DFT results

With ωB97X-D3(BJ), we obtain for gaseous RuH(PF3)4 (name: hydridotetrakis(trifluorophosphine)ruthenium) a lowest Hirshfeld spin population on one trifluorophosphine ligand of 0.07 and a highest Hirshfeld spin population on one trifluorophosphine ligand of 0.12.
Calculations on gaseous RhH(PF3)4⁺ (doublet, cation of: hydridotetrakis(trifluorophosphine)rhodium) with ωB97X-D3(BJ) yield a lowest Hirshfeld spin population on one trifluorophosphine ligand of 0.04 and a highest Hirshfeld spin population on one trifluorophosphine ligand of 0.15.
With ωB97X-D3(BJ), we obtain for gaseous RhH(PF3)4⁻ (doublet, anion of: hydridotetrakis(trifluorophosphine)rhodium) a lowest Hirshfeld spin population on one trifluorophosphine ligand of 0.03 and a highest Hirshfeld spin population on one trifluorophosphine ligand of 0.44.
With ωB97X-D3(BJ), we obtain for gaseous RuH2(PF3)4⁺ (doublet, cation of: dihydridotetrakis(trifluorophosphine)ruthenium) a lowest Hirshfeld spin population on one trifluorophosphine ligand of 0.07 and a highest Hirshfeld spin population on one trifluorophosphine ligand of 0.15.